DFT results

According to HSE06 on r²SCAN geometries, an H atom (neighbours In at 1.85 Å (which has 4 O), In at 2.04 Å (5 O); nearest O at 2.71 and 2.75 Å) at an O vacancy holding two H (charge 0; as two H on metals; the missing O was bonded to 2 In, 1 Ga and 1 Zn; nearest metals In at 2.1 Å, In at 2.1 Å, Ga at 2.3 Å, Zn at 2.8 Å and Ga at 3.3 Å) in amorphous In-Ga-Zn oxide (In:Ga:Zn = 3:1:2) (remark: such values missed their lab check, which had only other elements; a learned potential made the glass; includes a lasting rearrangement of the glass) has a ²H quadrupole coupling constant C_Q of 0.059 MHz and a quadrupole asymmetry parameter η of 0.19. According to DFT-r2SCAN, an H atom (neighbours In at 1.73 Å (which has 4 O), In at 2.40 Å (6 O); nearest O at 2.47 and 2.50 Å) at an O vacancy holding two H (charge 0; as two H on metals; the missing O was bonded to 2 In and 1 Zn; nearest metals In at 2.0 Å, Zn at 2.3 Å, In at 2.4 Å, Ga at 2.8 Å and Ga at 3.4 Å) in amorphous In-Ga-Zn oxide (In:Ga:Zn = 3:2:1) (remark: such values missed their lab check, which had only other elements; a learned potential made the glass) has a ²H quadrupole coupling constant C_Q of 0.057 MHz and a quadrupole asymmetry parameter η of 0.09. At the DFT-r2SCAN level, an H atom (of a hydroxyl; nearest O at 1.000 and 1.70 Å; its O has Ga at 1.87 Å (which has 4 O), Ga at 1.90 Å (4 O)) at interstitial H (charge +1; as a hydroxyl; nearest metals Ga at 2.5 Å, Ga at 2.5 Å, Zn at 2.6 Å, In at 2.9 Å and In at 3.2 Å) in low-density non-crystalline InGaZnO$_{4}$ (mass density 4.75 g/cm³) (remark: such values missed their lab check, which had only other elements; a learned potential made the glass; the structure isn't a minimum in HSE06) shows a ²H quadrupole coupling constant C_Q of 0.193 MHz and a quadrupole asymmetry parameter η of 0.12. At the DFT-r2SCAN level, an H atom (of a hydroxyl; nearest O at 0.976 and 1.95 Å; its O has Ga at 1.89 Å (which has 4 O), Zn at 2.05 Å (3 O), Zn at 2.26 Å (5 O)) at interstitial H (charge -1; as a hydroxyl; nearest metals Zn at 2.4 Å, Zn at 2.5 Å, Ga at 2.5 Å, Ga at 2.8 Å and In at 3.2 Å) in amorphous InGaZnO_x (In/Ga/Zn molar ratio 1/1/4) (remark: such values missed their lab check, which had only other elements; a learned potential made the glass; it may ionize in a larger cell; metals trap two of the electrons, and in HSE06 such forms are almost never as stable as charge +1; includes a lasting rearrangement of the glass) shows a ²H quadrupole coupling constant C_Q of 0.264 MHz and a quadrupole asymmetry parameter η of 0.01. According to HSE06 on r²SCAN geometries, an H atom (neighbours Zn at 1.71 Å (which has 3 O), In at 2.00 Å (4 O), In at 2.03 Å (4 O); nearest O at 2.69 and 2.70 Å) at an O vacancy holding one H (charge -1; as H on metal; the missing O was bonded to 2 In and 2 Zn; nearest metals Zn at 1.9 Å, In at 2.1 Å, In at 2.1 Å, Zn at 2.5 Å and In at 3.2 Å) in amorphous InGaZnO_x (In/Ga/Zn molar ratio 5/1/6) (remark: such values missed their lab check, which had only other elements; a learned potential made the glass; it may ionize in a larger cell; metals trap two of the electrons, and in HSE06 such forms are almost never as stable as charge +1; the sign means little, as η is near 1) has a ²H quadrupole coupling constant C_Q of 0.042 MHz and a quadrupole asymmetry parameter η of 0.95. According to LAK on r²SCAN geometries, an H atom (neighbours Zn at 1.64 Å (which has 3 O), Ga at 2.01 Å (3 O); nearest O at 2.69 and 2.72 Å) at an O vacancy holding one H (charge -1; as H on metal; the missing O was bonded to 2 Ga and 2 Zn; nearest metals Ga at 1.5 Å, Ga at 1.6 Å, Zn at 1.9 Å, Zn at 2.4 Å and Zn at 2.9 Å) in amorphous Ga-Zn oxide (Ga:Zn = 1:1) (remark: such values missed their lab check, which had only other elements; a learned potential made the glass; metals trap two of the electrons, and in HSE06 such forms are almost never as stable as charge +1) has a ²H quadrupole coupling constant C_Q of 0.057 MHz and a quadrupole asymmetry parameter η of 0.15. According to HSE06 on r²SCAN geometries, an H atom (of a hydroxyl; nearest O at 0.995 and 1.74 Å; its O has In at 2.20 Å (which has 6 O), In at 2.23 Å (6 O), In at 2.29 Å (6 O)) at interstitial H (charge +1; as a hydroxyl; nearest metals In at 2.6 Å, In at 2.7 Å, In at 2.7 Å, In at 2.8 Å and In at 3.0 Å) in a-InZnO (In:Zn = 5:1) (remark: such values missed their lab check, which had only other elements; a learned potential made the glass) has a ²H quadrupole coupling constant C_Q of 0.206 MHz and a quadrupole asymmetry parameter η of 0.04. At the LAK on r²SCAN geometries level, an H atom (neighbours Ga at 1.70 Å (which has 5 O), In at 2.00 Å (5 O); nearest O at 2.48 and 2.55 Å) at interstitial H (charge -1; as H on metal; nearest metals Ga at 1.7 Å, In at 2.0 Å, Ga at 2.7 Å, In at 3.3 Å and In at 3.3 Å) in a-InGaO (In:Ga = 1:1) (remark: such values missed their lab check, which had only other elements; a learned potential made the glass; usually not the lowest form at this charge) shows a ²H quadrupole coupling constant C_Q of 0.075 MHz and a quadrupole asymmetry parameter η of 0.06. According to DFT-r2SCAN, an H atom (of a hydroxyl; nearest O at 0.990 and 1.90 Å; its O has Zn at 2.00 Å (which has 4 O), Zn at 2.12 Å (5 O), Zn at 2.19 Å (5 O)) at interstitial H (charge +1; as a hydroxyl; nearest metals Zn at 2.4 Å, Zn at 2.5 Å, Zn at 2.6 Å, Zn at 2.8 Å and Zn at 2.9 Å) in amorphous InGaZnO_x (In/Ga/Zn molar ratio 1/3/6) (remark: such values missed their lab check, which had only other elements; a learned potential made the glass; includes a lasting rearrangement of the glass) has a ²H quadrupole coupling constant C_Q of 0.224 MHz and a quadrupole asymmetry parameter η of 0.01. At the DFT-r2SCAN level, an H atom (neighbours Zn at 1.65 Å (which has 3 O), Zn at 1.80 Å (3 O); nearest O at 2.51 and 2.60 Å) at interstitial H (charge -1; as H on metal; nearest metals Zn at 1.6 Å, Zn at 1.8 Å, Zn at 2.6 Å, Ga at 2.9 Å and Zn at 3.2 Å) in a-GaZnO (Ga:Zn = 1:5) (remark: such values missed their lab check, which had only other elements; a learned potential made the glass; usually not the lowest form at this charge) shows a ²H quadrupole coupling constant C_Q of 0.074 MHz and a quadrupole asymmetry parameter η of 0.10. According to LAK on r²SCAN geometries, an H atom (of a hydroxyl; nearest O at 1.002 and 1.56 Å; its O has Zn at 1.89 Å (which has 4 O), Zn at 1.94 Å (4 O), In at 2.29 Å (6 O)) at interstitial H (charge -1; as a hydroxyl; nearest metals Zn at 2.6 Å, Zn at 2.6 Å, Ga at 2.6 Å, Ga at 2.6 Å and In at 2.9 Å) in amorphous InGaZnO_x (In/Ga/Zn molar ratio 1/1/2) (remark: such values missed their lab check, which had only other elements; a learned potential made the glass; metals trap two of the electrons, and in HSE06 such forms are almost never as stable as charge +1; includes a lasting rearrangement of the glass) has a ²H quadrupole coupling constant C_Q of 0.180 MHz and a quadrupole asymmetry parameter η of 0.05. At the HSE06 on r²SCAN geometries level, an H atom (neighbours In at 1.80 Å (which has 4 O), In at 2.12 Å (5 O); nearest O at 2.27 and 2.66 Å) at an O vacancy holding one H (charge -1; as H on metal; the missing O was bonded to 4 In; nearest metals In at 1.7 Å, In at 1.9 Å, In at 2.2 Å, In at 3.1 Å and In at 3.7 Å) in amorphous InGaZnO_x (In/Ga/Zn molar ratio 10/1/1) (remark: such values missed their lab check, which had only other elements; a learned potential made the glass; it may ionize in a larger cell; metals trap two of the electrons, and in HSE06 such forms are almost never as stable as charge +1) shows a ²H quadrupole coupling constant C_Q of 0.066 MHz and a quadrupole asymmetry parameter η of 0.09. At the DFT-r2SCAN level, an H atom (neighbours In at 1.84 Å (which has 5 O), Ga at 2.15 Å (4 O); nearest O at 2.59 and 2.72 Å) at interstitial H (charge -1; as H on metal; nearest metals In at 1.8 Å, Ga at 2.1 Å, Ga at 3.1 Å, Ga at 3.4 Å and Ga at 3.7 Å) in a-InGaO (In:Ga = 1:2) (remark: such values missed their lab check, which had only other elements; a learned potential made the glass; usually not the lowest form at this charge) shows a ²H quadrupole coupling constant C_Q of 0.055 MHz and a quadrupole asymmetry parameter η of 0.07. According to LAK on r²SCAN geometries, an H atom (neighbours Ga at 1.65 Å (which has 4 O), Ga at 1.73 Å (4 O); nearest O at 2.40 and 2.47 Å) at an O vacancy holding one H (charge +1; as H on metal; the missing O was bonded to 3 Ga; nearest metals Ga at 1.7 Å, Ga at 1.8 Å, Ga at 2.4 Å, Ga at 3.0 Å and Ga at 3.1 Å) in Ga$_{2}$O$_{3}$ (amorphous) (remark: such values missed their lab check, which had only other elements; a learned potential made the glass; includes a lasting rearrangement of the glass) has a ²H quadrupole coupling constant C_Q of 0.073 MHz and a quadrupole asymmetry parameter η of 0.55. According to DFT-r2SCAN, an H atom (neighbours Ga at 1.54 Å (which has 4 O); nearest O at 2.58 and 2.59 Å) at an O vacancy holding one H (charge -1; as H on metal; the missing O was bonded to 3 Ga; nearest metals Ga at 1.4 Å, Ga at 1.6 Å, Ga at 2.2 Å, Ga at 3.4 Å and Zn at 3.4 Å) in a-GaZnO (Ga:Zn = 2:1) (remark: such values missed their lab check, which had only other elements; a learned potential made the glass; metals trap two of the electrons, and in HSE06 such forms are almost never as stable as charge +1) has a ²H quadrupole coupling constant C_Q of 0.077 MHz and a quadrupole asymmetry parameter η of 0.01. At the HSE06 on r²SCAN geometries level, an H atom (neighbours In at 1.74 Å (which has 4 O); nearest O at 2.37 and 2.73 Å) at interstitial H (charge -1; as H on metal; nearest metals In at 1.7 Å, Zn at 2.3 Å, Ga at 3.0 Å, In at 3.4 Å and In at 3.4 Å) in amorphous InGaZnO_x (In/Ga/Zn molar ratio 2/1/1) (remark: such values missed their lab check, which had only other elements; a learned potential made the glass; usually not the lowest form at this charge) shows a ²H quadrupole coupling constant C_Q of 0.061 MHz and a quadrupole asymmetry parameter η of 0.10.